Formula & Method & Cell volume per atom [Å^3/atom] \\
\hline
B2 ScAl & r2SCAN+D3 & 19 \\